Simulation summary

The ligand transfer F* + SiBr4 → Br* + SiFBr3, which hands Br to a top Hf atom (originally bonded to 6 F) on amorphous-state HfF4 (1.39 nm² cell) was studied in r2SCAN+rVV10 (remark: one site of one small amorphous model), where its ZPE correction to Ea (from the adsorbed state) equals -0.01 eV, its zero-point energy correction to the transition-state energy, relative to the separated reactants equals 0.02 eV, its zero-point correction to the adsorption energy before reaction equals 0.02 eV and its ΔE_ZPE for the reaction, from isolated reactants to isolated products equals 0.02 eV.
Within PBEsol ΔSCF on r2SCAN+rVV10 geometries, a Si atom (bonded to 2 H, and to 4 Mo of the surface) of intact adsorbed SiH2 on clean Mo(110) (coverage 0.89 per nm²) (remark: not checked against measurements; at best metastable, as a reacted form is lower) is found to have an EB(Si 2p3/2) + Φ(adsorbate-free surface) − EB(Si 2p3/2 of Si bonded to 2 H in gas-phase SiH2) of -4.40 eV.
Within PBEsol on rescaled r2SCAN geometries, cleavage through a sheet of Ga on Ir sites in the (111) plane of Ir (Fm-3m) (3.91 Ga per nm² or 1 per 4 primitive cells of the plane, neutral cell, cut between atomic planes 2.22 Å apart) (remark: the same calculation in r2SCAN missed its lab check) is found to have a change in relaxed work of separation per Ga atom (bulk-to-surface segregation energy, negative if embrittling) of -0.62 eV and a relative change in relaxed work of separation with respect to the pure crystal of -7.4 %.
Sr at the Al position (Sr(Al)) in InAl7N8 (Cm, #8) (an ordered alloy, on the 2a site with 4 N neighbours at a mean 1.91 Å, with the pure elements as reservoirs) was studied in HSE06 hybrid DFT (remark: not checked against measurements), where its defect formation energy at mid-gap equals 4.25 eV, its equilibrium charge state for a mid-gap Fermi level equals -1 e, its formation energy in the +1 charge state with the Fermi level at the valence band maximum equals 4.94 eV, its formation energy in the 0 charge state with the Fermi level at the valence band maximum equals 5.44 eV and its formation energy in the -1 charge state with the Fermi level at the valence band maximum equals 6.53 eV.
Within r2SCAN meta-GGA, the complex formed by Ge at the Al position and S at the N position (Ge(Al)–S(N)) in aluminum nitride (charge -2) (remark: such values missed their lab check, which had only other elements) is found to have an aluminum 2p initial-state core-level shift (CLS) in binding energy with respect to the pristine crystal, for the one atom with the lower value among 2 inequivalent types 3.5 Å from the center of the defect of -1.21 eV, an initial-state ΔEB(Al 2p) w.r.t. perfect crystal (one atom at r = 3.5 Å from defect center, higher-valued of 2 site types at this r) of -1.03 eV and an Al 2p EB(defective) − EB(pristine) in the initial-state picture for an atom 3.6 Å from the defect centre of -0.95 eV.
The etch step (*Si)3SiH + NF2(g) → (*Si)3Si• + NHF2(g) (NF2• taking H) on hydrogen-terminated silicon (111) with one Si-H bond per top-layer atom (1.15 nm² cell) was studied in HSE06-D3(BJ)//r2SCAN+rVV10 (remark: its k-points omit Γ, so the gap may be too wide), where its position of the slab's lowest empty electronic level after the step and loss of any gaseous product (vacuum level set to zero) equals -3.80 eV.
Beryllium impurity atoms dissolved in hafnium diboride (P6/mmm, #191) (rich limits set by the pure elements or spontaneous vacancies, ignoring other compounds) was studied in optB86b-vdW on r2SCAN geometries (remark: not checked against measurements; may not be converged with the cell's size; this route is in doubt), where its equilibrium interstitial diffusion activation energy Q in the Hf-rich limit, measured from its lowest-energy site equals 8.47 eV and its equilibrium interstitial diffusion activation energy Q in the B-rich limit, measured from its lowest-energy site equals 6.90 eV.
niobium trialuminide (I4/mmm, #139) (D022 structure, in tension along [001], other stresses relaxed) was studied in r2SCAN meta-GGA, where its ΔV/V0 at 1% tensile strain equals 0.7 %, its ΔV/V0 at 2.5% tensile strain equals 1.9 %, its ΔV/V0 at 5% tensile strain equals 3.9 %, its ΔV/V0 at 7.5% tensile strain equals 5.9 %, its ΔV/V0 at 10% tensile strain equals 8.1 % and its ΔV/V0 at 12.5% tensile strain equals 10.3 %.